Simulation summary

| compound | space group | system | functional | remark | result |
|---|---|---|---|---|---|
| Fe5Sb4 (110) | I4/m | d_slab = 13.1 Å | PET-OMat-S (machine-learned potential) | - | surface energy 0.37 J/m2 |
| spinel Mg2O4V | - | - | MACE-MPA-0 (machine-learned potential) | - | longitudinal speed of sound in a polycrystal 8.429 km/s; transverse speed of sound in a polycrystal 4.551 km/s; elastic Debye temperature 683.7 K |
| YVN2 | P63/mmc | - | optPBE-vdW | doubtful: it includes the strain energy of another functional's geometry | energy of formation -1.35 eV/atom |
| ordered Rb0.5Na0.5PbAs (11-20) | P3m1 | d_slab = 10.7 Å | r2SCAN+rVV10 | - | electron affinity 3.02 eV |
| Br6CdK4 | R-3c | Vac_K^{×} defect (6-fold site), 44-atom supercell | r²SCAN | - | mean outward shift of the defect site's first shell of neighbours 0.026 Å; largest shift of a host atom 0.103 Å |
| HgSe3Zn2 | Cc | - | PET-OMat-S (machine-learned potential) | - | energy of formation -0.53 eV/atom |
| ScPt6Zn | P4/mmm | Ga substituting for Zn, 1 in 4 | r²SCAN | - | substitution energy -0.39 eV |
| FeNi4Pd (110) | C2/m | d_slab = 12.8 Å | LDA | doubtful: it includes the strain energy of another functional's geometry | surface energy 3.11 J/m2 |